First-principles data

With GGA-PBEsol, we obtain for Zn₂PdIr₂FeTi₂ [P4̄m2] a N(E) within ~0.4 eV of E_F of 0.321 states/eV per atom. Calculations on IrNi₃Mo₂Hg₂ [I4mm] with optB88-vdW yield a N(E) within ~0.4 eV of E_F of 0.694 states/eV per atom. With GGA-PBEsol, we obtain for Hg substituting for In in alpha′-Ag3In [Pm-3m] (1 in 8) (remark: doubtful) a N(E) within ~0.4 eV of E_F of 0.306 states/eV per atom. Calculations on a neutral Pd-on-Ag antisite in PtPdAgB [R3m] (28-atom cell) with GGA-PBEsol yield a N(E) within ~0.4 eV of E_F of 0.289 states/eV per atom. With HISS, we obtain for Ni₄Ti₇Sc [Cm] (distant pair) a N(E) within ~0.4 eV of E_F of 0.429 states/eV per atom. With GGA-PBEsol, we obtain for ScPtGa [Pnma] a N(E) within ~0.4 eV of E_F of 0.511 states/eV per atom. Calculations on a substitutional cadmium impurity at the hafnium site (4-fold site) in Hf₃Si₂ [P4/mbm] (8.33% Cd-doped) with optPBE-vdW yield a N(E) within ~0.4 eV of E_F of 0.545 states/eV per atom. With GGA-PBEsol, we obtain for a substitutional niobium impurity at the gallium site in Heusler GaCo₂Fe (1 of 8 replaced) a N(E) within ~0.4 eV of E_F of 0.609 states/eV per atom, a spin polarization P close to the Fermi level of -28.86 %, a total spin moment per cell of 41.12 μ_B and a largest on-site spin moment of 2.836 μ_B.